With DFT-r2SCAN, we obtain for La₂MgS₄ (space group I4̄2d) a formation energy of -2.18 eV/atom. With r2SCAN+rVV10, we obtain for LiBeGaCl₄ (space group P2₁/m) a volume of 21.4 Å³/atom.